First-principles data

Calculations on the (11-20) surface of InGaAl2Sb4 [R3m] (4.4 Å film) with DFT (PBEsol) yield a surface energy per unit area of 0.47 J/m².
With DFT (PBE), we obtain for the (100) surface of Sr2MgB2O6 [C2/m] (8.0 Å film) a surface energy per unit area of 0.84 J/m².